First-principles data

LAK on r2SCAN geometries predicts that an O atom (neighbours Ga at 1.83 Å (which has 3 O), Ga at 1.91 Å (5 O), Ga at 1.93 Å (5 O); 2.63 Å from the defect) at an O vacancy (charge +1; the missing O was bonded to 4 Ga; nearest metals Ga at 1.9 Å, Ga at 2.2 Å, Ga at 2.3 Å, Ga at 2.4 Å and Ga at 3.5 Å) in amorphous In-Ga oxide (In:Ga = 1:5) (remark: a learned potential made the glass; it may ionize in a larger cell; this form is never the stable one in HSE06) has a spin-up minus spin-down s-electron count in the atomic PAW sphere of 0.008 electrons and a p contribution to the atom's net spin in its projector augmented-wave (PAW) sphere of 0.048 electrons.
ωB97M-V/C-PCM//B3LYP-D4 predicts that the aqueous cleavage of the Si-O bond of Si(CH3)3-OSi(OH)3 (a cluster model of a silylated oxide or low-k film) by water (helped by H2PO4⁻) (3 further explicit waters, etchant at 1 mol/L, direct path with no adduct) (remark: this method missed its lab check) has a Gibbs free energy of association of the separated reactants into the reactant complex at 25 °C of 1.0 kJ/mol, a Gibbs energy at 25 °C of the activated complex (forming Si···O, breaking Si···O, transfer of 4 H) minus that of the isolated reactants of 120.8 kJ/mol and a ΔGPC relative to isolated reactants (T = 25 °C) of 11.1 kJ/mol.